{"compound": "AgAuAl2S4", "space_group": "I-4", "method": "r2SCAN", "remark": "doubtful: the cell and its end members may not have kept one structure", "energy of mixing from AgAlS2 and AuAlS2 in the I-42d structure [meV/atom]": -0.574}